Task: estimate the r²SCAN result for SrIrF$_6$·2H$_2$O (space group P2$_1$/c, #14).
Answer: formation energy from the elements -1.99 eV atom⁻¹

Task: estimate the r²SCAN result for TiNbB$_4$ (space group P6/mmm, #191).
Answer: formation energy from the elements -0.95 eV atom⁻¹

Task: estimate the r²SCAN result for YAu2ZnGa2 (space group P-3m1).
Answer: formation energy from the elements -0.53 eV atom⁻¹

Q: What does r²SCAN give for AcCdSi (space group Imma, #74)?
A: The formation energy from the elements is -0.55 eV atom⁻¹.

Q: What does r2SCAN+rVV10 give for La$_4$MnCl$_5$ (space group C2/m, #12)?
A: The formation energy from the elements is -1.85 eV atom⁻¹.

Q: What does r²SCAN give for Ba$_3$Pd$_2$In$_3$ (space group Cmcm, #63)?
A: The formation energy from the elements is -0.63 eV atom⁻¹.

Q: What does r²SCAN give for Ni$_2$AuAl (space group P4/mmm, #123)?
A: The formation energy from the elements is -0.36 eV atom⁻¹.

Q: What does r²SCAN give for Ag$_2$MnSnS$_4$ (space group I-4, #82)?
A: The formation energy from the elements is -0.53 eV atom⁻¹.

Q: What does r²SCAN give for Ba$_2$Mg$_{15}$In$_2$ (space group R-3m, #166)?
A: The formation energy from the elements is -0.13 eV atom⁻¹.

Task: estimate the r²SCAN result for Y$_2$MnB$_{10}$ (space group Pbam, #55).
Answer: formation energy from the elements -0.51 eV atom⁻¹

Task: estimate the r²SCAN result for CrNi$_2$Pd (space group P4/mmm, #123).
Answer: formation energy from the elements 0.01 eV atom⁻¹

Task: estimate the r²SCAN result for Tl2PaTe3O12 (space group R-3m).
Answer: formation energy from the elements -1.54 eV atom⁻¹

Q: What does r²SCAN give for Ni$_3$CoSe$_2$S$_2$ (space group Cmm2, #35)?
A: The formation energy from the elements is -0.36 eV atom⁻¹.

Q: What does r²SCAN give for Rb$_2$PaWO$_6$ (space group Fm-3m, #225)?
A: The formation energy from the elements is -2.75 eV atom⁻¹.

Task: estimate the r²SCAN result for CrRu$_2$Ir (space group P4/mmm, #123).
Answer: formation energy from the elements -0.04 eV atom⁻¹

Q: What does r²SCAN give for CaCd$_4$O$_5$ (space group I4/m, #87)?
A: The formation energy from the elements is -1.66 eV atom⁻¹.